orthorhombic LaLuNiCu (Amm2) by PBEsol → bulk modulus 69 GPa
SrPb2Se3 (P-3m1) by r²SCAN → lattice constant a 4.399 Å, lattice constant c 10.78 Å, density 6.791 g/cm³, mean distance to the nearest neighbour 3.108 Å